{"compound": "SnPdSe3", "space_group": "No. 12", "system": "substitutional Al on the Pd site (Al_Pd), 1 in 6", "method": "r2SCAN+rVV10", "mean distance from the doped site to its 4 nearest neighbours [Å]": 2.573, "change in volume per atom [%]": -0.786}
{"compound": "ceria (ceric oxide)", "system": "substitutional Ge on the O site (Ge_O), 12.5% Ge", "method": "GGA-PBEsol", "mean distance from the doped site to its 4 nearest neighbours [Å]": 2.594, "change in volume per atom [%]": 14.77}
{"compound": "niobium(II) oxide", "space_group": "No. 221", "system": "substitutional Rh on the Nb site (Rh_Nb), 16.7% Rh", "method": "r²SCAN", "mean distance from the doped site to its 4 nearest neighbours [Å]": 2.349, "change in volume per atom [%]": 1.562}
{"compound": "anticotunnite dilithium oxide", "system": "substitutional Au on the Li site (Au_Li) (4-fold site), 1 in 32", "method": "HSE06", "remark": "doubtful: the result may have an error that comes from the set-up or the analysis", "mean distance from the doped site to its 4 nearest neighbours [Å]": 2.182}
{"compound": "SiC", "space_group": "P3m1", "system": "Cl substituting for C (site 2 of 5), 1 in 20", "method": "r²SCAN", "remark": "doubtful: the cell, or its vacuum, may be too small for this result", "mean distance from the doped site to its 4 nearest neighbours [Å]": 2.371}
{"compound": "HgAg2SiS4", "space_group": "No. 31", "system": "substitutional Ga on the Hg site (Ga_Hg), 1 in 4", "method": "r²SCAN", "mean distance from the doped site to its 4 nearest neighbours [Å]": 2.295, "change in volume per atom [%]": -1.777}
{"compound": "Zn7AgBa2", "space_group": "No. 115", "system": "substitutional Au on the Zn site (Au_Zn) (site 3 of 5), 1 in 28", "method": "r²SCAN", "mean distance from the doped site to its 4 nearest neighbours [Å]": 2.655, "change in volume per atom [%]": 0.044}
{"compound": "gallium monosulfide", "space_group": "No. 166", "system": "substitutional Ti on the Ga site (Ti_Ga), 25% Ti", "method": "r2SCAN+D3(BJ)", "mean distance from the doped site to its 4 nearest neighbours [Å]": 2.526, "change in volume per atom [%]": -6.163}
{"compound": "B-type lutetium sesquioxide", "system": "substitutional P on the O site (P_O) (site 2 of 5), 1 in 18", "method": "HSE06", "remark": "doubtful: the result may have an error that comes from the set-up or the analysis", "mean distance from the doped site to its 4 nearest neighbours [Å]": 2.551}